First-principles data

DFT-PBEsol run on Bi2In2Ni3 in C2/m, #12 finished: volume = 19.0 Å3/atom
DFT-PBE run on Ga8Al2AsP3Sb6 in P1 finished: volume = 26.3 Å3/atom
MACE-MPA-0+D3(BJ) (machine-learned potential) run on LaYTa2O8 in C2 finished: volume = 13.1 Å3/atom
MACE-MPA-0 (machine-learned potential) run on RhRuO4 in P21/c, #14 finished: volume = 11.0 Å3/atom
PET-OMat-S (machine-learned potential) run on CoNiAl2 in P4/mmm finished: volume = 11.8 Å3/atom
PET-OMAD-S+D3(BJ) (machine-learned potential) run on Mg3SSeTe in P3m1 finished: volume = 26.1 Å3/atom
SevenNet-0 (machine-learned potential) run on ReLi2Na3O6 in C2, #5 finished: volume = 11.2 Å3/atom
DFT-PBE run on SnGe2 in Imm2, #44 finished: volume = 27.8 Å3/atom
DFT-PBE run on Sn2LaNaO6 in Amm2, #38 finished: volume = 13.6 Å3/atom
PBE+D3(BJ) run on W3S5Te in Cm, #8 finished: volume = 18.8 Å3/atom
DFT (LDA) run on Pb4Se3S in Pm-3m, #221 finished: volume = 26.8 Å3/atom
DFT-PBEsol run on Zr5HfC2N4 in Pm, #6 finished: volume = 12.1 Å3/atom
MACE-MPA-0 (machine-learned potential) run on CuCr3C in Pm-3m, #221 finished: volume = 11.2 Å3/atom
DFT (LDA) run on Pt2SnS3Se3 in Cm, #8 finished: volume = 20.2 Å3/atom
DFT-PBE run on GaLuO3 in R3c, #161 finished: volume = 11.7 Å3/atom
DFT-PBE run on Ni2GeSi in Pmn21, #31 finished: volume = 13.0 Å3/atom